Computed values

Task: estimate the r2SCAN+rVV10 with HSE06 band edges result for praseodymium(III) oxide (110) [Ia$\bar{3}$] on a tin dioxide (100) [P4$_{2}$/mnm] substrate (remark: 4f levels left out).
Answer: valence offset (film less substrate) 0.927 eV and conduction offset (film less substrate) 3.12 eV

Q: What does r2SCAN+rVV10 give for platinum digermanide (010) [Pnnm] deposited on InGaO$_{3}$(11$\bar{2}$0) [P6$_{3}$/mmc] (remark: this method failed a lab check: work of separation)?
A: The work of separation is 1.82 J/m².

Q: What does DFT-r2SCAN give for ReTi on amorphous ZrO2 (remark: a learned potential made the glass)?
A: The work function of the parted electrode is 3.70 eV and the unrelaxed work of separation is 3.92 J/m².

Task: estimate the r2SCAN+rVV10 with HSE06 band edges result for YNiBi(110) [F$\bar{4}$3m] on a lanthanum tantalate (001) [P2$_{1}$/c] substrate.
Answer: valence offset (film less substrate) 4.09 eV and conduction offset (film less substrate) -0.691 eV